DFT results

compound & system & functional & remark & difference in gas-referenced transition-state energy between the covered and clean surfaces (covered − clean) [eV] \\
\hline
the reaction N2H4* → 2 NH2* on Ru(10-15) precovered with 1.8 (EtCp) per nm² & 1.69 nm² cell & rev-vdW-DF2 & this method missed its lab check on clean surfaces' barriers; the clean surface's cell may differ in width & 0.47 \\